Simulation summary

Within r2SCAN+rVV10, Y3InO (Ama2) is found to have an ε″ (interband, 3 eV) of 7.8 and an ε″ (interband, 5 eV) of 4.6.

Within r2SCAN meta-GGA, VNiRuGe (I-4m2) is found to have an ε″ (interband, 3 eV) of 26 and an ε″ (interband, 5 eV) of 10.

Within r2SCAN meta-GGA, VNiPt (Pmmm) is found to have an ε″ (interband, 3 eV) of 25 and an ε″ (interband, 5 eV) of 7.6.

Ca5Rh19P12 (P-62m) was studied in r2SCAN meta-GGA, where its ε″ (interband, 3 eV) equals 13 and its ε″ (interband, 5 eV) equals 7.0.

Within r2SCAN meta-GGA, Pt2Al3 (P-3m1) is found to have an ε″ (interband, 3 eV) of 11 and an ε″ (interband, 5 eV) of 7.8.

Within r2SCAN meta-GGA, La2Al3Ge4 (Cmce) is found to have an ε″ (interband, 3 eV) of 21 and an ε″ (interband, 5 eV) of 8.4.

Within r2SCAN+rVV10, Y2PdTe (Cmcm) is found to have an ε″ (interband, 3 eV) of 7.1 and an ε″ (interband, 5 eV) of 8.5.

Ca2Ga3Al2 (C2/m) was studied in r2SCAN meta-GGA, where its ε″ (interband, 3 eV) equals 18 and its ε″ (interband, 5 eV) equals 5.4.

Within r2SCAN meta-GGA, CoPt (Cmcm) is found to have an ε″ (interband, 3 eV) of 15 and an ε″ (interband, 5 eV) of 5.6.

Within r2SCAN meta-GGA, LaScAgGa (F-43m) is found to have an ε″ (interband, 3 eV) of 17 and an ε″ (interband, 5 eV) of 6.2.

Ni2ZrIn (Pmma) was studied in r2SCAN meta-GGA, where its ε″ (interband, 0.5 eV) equals 50, its ε″ (interband, 0.75 eV) equals 51, its ε″ (interband, 1 eV) equals 47, its ε″ (interband, 1.25 eV) equals 38, its ε″ (interband, 1.5 eV) equals 31 and its ε″ (interband, 2 eV) equals 21.

LaY2S4 (Cmcm) was studied in r2SCAN meta-GGA, where its ε″ (interband, 0.5 eV) equals 8.8, its ε″ (interband, 0.75 eV) equals 13, its ε″ (interband, 1 eV) equals 7.6, its ε″ (interband, 1.25 eV) equals 3.9, its ε″ (interband, 1.5 eV) equals 2.1 and its ε″ (interband, 2 eV) equals 1.1.

TaRh2Ir (P4/mmm) was studied in r2SCAN meta-GGA, where its ε″ (interband, 0.5 eV) equals 10, its ε″ (interband, 0.75 eV) equals 16, its ε″ (interband, 1 eV) equals 38, its ε″ (interband, 1.25 eV) equals 41, its ε″ (interband, 1.5 eV) equals 25 and its ε″ (interband, 2 eV) equals 32.

Mg3Au2Zn9 (Immm) was studied in r2SCAN meta-GGA, where its ε″ (interband, 0.5 eV) equals 132, its ε″ (interband, 0.75 eV) equals 86, its ε″ (interband, 1 eV) equals 50, its ε″ (interband, 1.25 eV) equals 32, its ε″ (interband, 1.5 eV) equals 27 and its ε″ (interband, 2 eV) equals 21.

Within r2SCAN meta-GGA, Y4Ni2Zn5 (P2/m) is found to have an ε″ (interband, 3 eV) of 9.1 and an ε″ (interband, 5 eV) of 5.6.

Sc3MgGa12 (P4/mmm) was studied in r2SCAN meta-GGA, where its ε″ (interband, 0.5 eV) equals 87, its ε″ (interband, 0.75 eV) equals 50, its ε″ (interband, 1 eV) equals 46, its ε″ (interband, 1.25 eV) equals 49, its ε″ (interband, 1.5 eV) equals 46 and its ε″ (interband, 2 eV) equals 35.

Ca3Au8Sn (R3m) was studied in r2SCAN meta-GGA, where its ε″ (interband, 0.5 eV) equals 137, its ε″ (interband, 0.75 eV) equals 82, its ε″ (interband, 1 eV) equals 47, its ε″ (interband, 1.25 eV) equals 37, its ε″ (interband, 1.5 eV) equals 23 and its ε″ (interband, 2 eV) equals 12.

Within r2SCAN meta-GGA, Ca2Pt9Al16 (Immm) is found to have an ε″ (interband, 0.5 eV) of 81, an ε″ (interband, 0.75 eV) of 47, an ε″ (interband, 1 eV) of 33, an ε″ (interband, 1.25 eV) of 26, an ε″ (interband, 1.5 eV) of 22 and an ε″ (interband, 2 eV) of 12.

Sr3Ni2Ga9 (Immm) was studied in r2SCAN meta-GGA, where its ε″ (interband, 3 eV) equals 14 and its ε″ (interband, 5 eV) equals 6.5.

MoPd6Sn (P4/mmm) was studied in r2SCAN meta-GGA, where its ε″ (interband, 0.5 eV) equals 57, its ε″ (interband, 0.75 eV) equals 48, its ε″ (interband, 1 eV) equals 55, its ε″ (interband, 1.25 eV) equals 40, its ε″ (interband, 1.5 eV) equals 37 and its ε″ (interband, 2 eV) equals 38.

RhIrGaAl (F-43m) was studied in r2SCAN meta-GGA, where its ε″ (interband, 0.5 eV) equals 22, its ε″ (interband, 0.75 eV) equals 25, its ε″ (interband, 1 eV) equals 24, its ε″ (interband, 1.25 eV) equals 22, its ε″ (interband, 1.5 eV) equals 19 and its ε″ (interband, 2 eV) equals 14.

CaRu2GeSi (I4mm) was studied in r2SCAN meta-GGA, where its ε″ (interband, 3 eV) equals 11 and its ε″ (interband, 5 eV) equals 8.5.

Within r2SCAN meta-GGA, NiRh5Ga6 (C2/m) is found to have an ε″ (interband, 0.5 eV) of 65, an ε″ (interband, 0.75 eV) of 35, an ε″ (interband, 1 eV) of 21, an ε″ (interband, 1.25 eV) of 18, an ε″ (interband, 1.5 eV) of 15 and an ε″ (interband, 2 eV) of 13.

Within r2SCAN meta-GGA, Cr2FeCo9 (P4/mmm) is found to have an ε″ (interband, 3 eV) of 19 and an ε″ (interband, 5 eV) of 5.3.

TaRh4Zn3 (P4/mmm) was studied in r2SCAN meta-GGA, where its ε″ (interband, 0.5 eV) equals 29, its ε″ (interband, 0.75 eV) equals 33, its ε″ (interband, 1 eV) equals 25, its ε″ (interband, 1.25 eV) equals 24, its ε″ (interband, 1.5 eV) equals 22 and its ε″ (interband, 2 eV) equals 23.

Ca3Pt4As4 (Pmmm) was studied in r2SCAN meta-GGA, where its ε″ (interband, 3 eV) equals 8.8 and its ε″ (interband, 5 eV) equals 6.7.

Within r2SCAN meta-GGA, NiPdAuIn (F-43m) is found to have an ε″ (interband, 3 eV) of 7.8 and an ε″ (interband, 5 eV) of 7.1.

Within r2SCAN meta-GGA, Mg2Ga5 (C2/m) is found to have an ε″ (interband, 0.5 eV) of 178, an ε″ (interband, 0.75 eV) of 130, an ε″ (interband, 1 eV) of 90, an ε″ (interband, 1.25 eV) of 65, an ε″ (interband, 1.5 eV) of 50 and an ε″ (interband, 2 eV) of 26.

Within r2SCAN meta-GGA, Pt2ZnSi2 (C2/m) is found to have an ε″ (interband, 3 eV) of 15 and an ε″ (interband, 5 eV) of 9.4.

Within r2SCAN meta-GGA, Y2NiAg (Amm2) is found to have an ε″ (interband, 0.5 eV) of 53, an ε″ (interband, 0.75 eV) of 57, an ε″ (interband, 1 eV) of 33, an ε″ (interband, 1.25 eV) of 26, an ε″ (interband, 1.5 eV) of 20 and an ε″ (interband, 2 eV) of 17.

Within r2SCAN meta-GGA, YRh2Ga2 (P4/nmm) is found to have an ε″ (interband, 3 eV) of 10 and an ε″ (interband, 5 eV) of 6.1.

Within r2SCAN meta-GGA, NiRhPt2 (Cmmm) is found to have an ε″ (interband, 0.5 eV) of 139, an ε″ (interband, 0.75 eV) of 69, an ε″ (interband, 1 eV) of 45, an ε″ (interband, 1.25 eV) of 37, an ε″ (interband, 1.5 eV) of 35 and an ε″ (interband, 2 eV) of 24.